Simulation summary

ZrGeO4 (P-4m2) | DFT-PBE (remark: doubtful) | hole effective mass mh* harmonically averaged over directions 1.605 m₀
WMoSe4 (P-3m1) | rev-vdW-DF2 | hole effective mass mh* harmonically averaged over directions 1.016 m₀
hafnium zirconium tin oxide HfZr2SnO8 (P-4m2) | DFT-PBE | hole effective mass mh* harmonically averaged over directions 1.510 m₀
barium phosphide Ba5P4 (Pnma), +0.8% uniaxial strain along [001] | DFT-PBE | hole effective mass mh* harmonically averaged over directions 0.627 m₀
alpha-silicon nitride (P31c), +2.4% biaxial strain in the (0001) plane, other dimensions held | GFN1-xTB (tight binding) (remark: doubtful) | hole effective mass mh* harmonically averaged over directions 2.595 m₀
Rb2CsScF6 (I4/m), -2.4% biaxial strain in the (110) plane | DFT-PBEsol (remark: doubtful) | hole effective mass mh* harmonically averaged over directions 3.580 m₀
ordered Sn0.25Ge0.75Se (Pm) | DFT-PBE | hole effective mass mh* harmonically averaged over directions 0.357 m₀
ordered Cd0.5Zn0.5WO4 (P2), +3% biaxial strain in the (100) plane, other dimensions held | DFT-PBE (remark: doubtful) | hole effective mass mh* harmonically averaged over directions 1.366 m₀
Sr2InPO6 (P4/mmm) | DFT (r2SCAN) (remark: doubtful) | hole effective mass mh* harmonically averaged over directions 0.597 m₀
cesium copper iodide CsCu2I3 (Cmcm) | PBEsol+D3(BJ) | hole effective mass mh* harmonically averaged over directions 0.896 m₀
barium strontium titanium oxide Ba2SrTi3O9 (Cmmm) | DFT-PBEsol (remark: doubtful) | hole effective mass mh* harmonically averaged over directions 1.116 m₀
BaSrMg4P4 (P-3m1) | DFT-PBE | hole effective mass mh* harmonically averaged over directions 0.338 m₀